compound & symmetry & system & theory & remark & isotropic ⁶⁷Zn hyperfine coupling a [MHz] & axial ⁶⁷Zn hyperfine coupling b (A∥ = a + 2b) [MHz] \\
\hline
wurtzite zinc oxide & P63mc & Zn vacancy defect adjacent to Li substituting for Zn (VZn–LiZn), charge -2, spin 1/2, about C1 symmetry, nucleus: Zn with 4 O at 1.95 to 1.97 Å, 1.97 Å from the atom with the most spin & r²SCAN on HSE06 geometries & the isotropic part lacks core polarization & -23.0 & -2.35 \\
IGZO (InGaZnO4) & P2/m & F in an interstitial position (F_i), Ga and Zn ordered in rows, charge 0, spin 1/2, about Cs symmetry, nucleus: Zn with 4 O at 1.96 to 1.99 Å, 3.53 Å from the atom with the most spin, mean of 2 alike & DFT-HSE06 & the isotropic part lacks core polarization & -8.34 & 0.83 \\
diamond cubic silicon & Fd-3m & Zn substitutional adjacent to a Ge substitutional (ZnSi–GeSi), charge 0, spin 1, about Cs symmetry, nucleus: Zn with 3 Si at 2.33 to 2.44 Å and 1 Ge at 2.50 Å, part of the defect, 2.5 Å from the atom with the most spin & PBEsol on HSE06 geometries & the ground state is unsure; the isotropic part lacks core polarization & -3.68 & -3.55 \\